Simulation summary

According to HSE06, Ca7SnGe16O40 (C2, no. 5) has a formation energy of -2.06 eV/atom.
According to r2SCAN, the (103) face of BaPt2SnSb (P21/m, no. 11) has a surface energy of 0.72 J/m2.